Calculated properties

At the r2SCAN level, a neutral Sb vacancy (next to 1 Al and 3 In) in InAlSb2 (space group P3m1) (36-atom cell) shows an average outward movement of the atoms coordinating the defect site of -0.283 Å and a largest atomic shift in the host crystal of 0.597 Å. At the rev-vdW-DF2 level, a neutral Mo vacancy (site 4 of 4) in Mo4S5SeTe2 (space group P3m1) (36-atom cell) (remark: doubtful) shows a M_tot per cell of 0.395 Bohr magnetons and a max. atomic spin moment ms of 0.076 Bohr magnetons. At the MACE-MPA-0+D3(BJ) (machine-learned potential) level, the (001) surface of YTaO4 (space group P21) (5.4 Å film) shows an E_surf of 2.23 J/m2. According to PBE, W3Ge2Si4 (100) (space group #42) (thickness t = 6.9 Å) has an E_vac − EF of 4.37 eV. According to PBEsol, Bi2MnFeO6 (space group R3) has a lattice constant a of 5.492 Å, a unit-cell edge length c of 13.42 Å, a D_calc of 8.880 g cm⁻³, a ⟨dNN⟩ of 2.022 Å and an average nearest-neighbor distance around Bi (CN = 6) of 2.403 Å. According to PBEsol, the (001) surface of bcc Fe (space group Im-3m) (9.8 Å film) has a density of states N(E) averaged over approximately EF ± 0.2 eV of 1.241 states/eV per atom, a spin polarisation in the vicinity of the Fermi level of -3.92 % and a max. atomic spin moment ms of 2.867 Bohr magnetons. According to r2SCAN, intermetallic Ru5Rh2 (100) (space group #12) (thickness t = 8.8 Å) has an E_surf of 2.85 J/m2. At the LDA level, WZ InP (10-10) (thickness t = 10.9 Å) shows a conduction band minimum below the vacuum level of 4.16 eV. When InP (zincblende, F-43m) is measured, the electron affinity is 4.35 eV (300 K). According to PBE+D3(BJ), an atomically thin sheet of 2H-TaS2 (2-layer stack) has a cleavage energy of 0.54 J/m2. At the PBE level, a (11-20) slab of gallium aluminum nitride Ga2AlN3 (space group #156) (thickness t = 9.5 Å) shows a ⟨dNN⟩ of 1.892 Å, a separation of the film's two opposite outermost atomic planes of 8.123 Å and a minimum interatomic distance of 1.805 Å. According to PBE, Cs4Ag3AuO4 (space group Fmm2) (remark: doubtful: it includes the strain energy of another functional's geometry) has a formation energy per atom of -0.81 eV per atom. At the MACE-MPA-0 (machine-learned potential) level, Vac_Cu^0 in copper hydride Cu2H (space group #12) (36-atom supercell, H-rich conditions) shows a formation energy of 0.47 eV. According to SCAN, the tin bismuth selenide SnBi2Se3 (space group #71) has a density of states N(E) averaged over approximately EF ± 0.4 eV of 0.464 states/eV per atom. According to PBEsol, Fe substituting for Cu in TiCuAl4 (space group Cmmm) (1 in 4) has a density of states N(E) averaged over approximately EF ± 0.4 eV of 0.502 states/eV per atom. According to PBEsol, the (100) surface of PbBr2 (space group P42/mnm) (17.6 Å film) has a conduction band minimum below the vacuum level of 4.07 eV. According to PBE0@PBE, an atomically thin sheet of zirconium tin sulfide ZrSn3S8 (space group #12) (2-layer stack) has a theoretical minimum vertical band gap of 2.892 eV.